{"formula": "2×1 reconstructed Si0.5Ge0.5(100) surface, each dimer atom bearing one H, with O added at a density of 3.3 per square nanometre", "case": "recoil ejection of SiO from the surface, outward-normal kick to the whole SiO group incl. shared ligands, 3 Si-Ge and 1 O-Si bonds to the surface, Si 3.54 Å below the highest atom, 1.22 nm² cell, 0 K, one trajectory, 14.81 eV recoil", "xc": "r²SCAN molecular dynamics", "force pulling the SiO back (at 69.55 fs) [eV/Å]": 0.18, "force pulling the SiO back (at 80.13 fs) [eV/Å]": -0.20, "force pulling the SiO back (at 92.13 fs) [eV/Å]": -0.23, "force pulling the SiO back (at 104.11 fs) [eV/Å]": 0.50, "force pulling the SiO back (at 115.8 fs) [eV/Å]": 0.10, "force pulling the SiO back (at 127.72 fs) [eV/Å]": 0.01}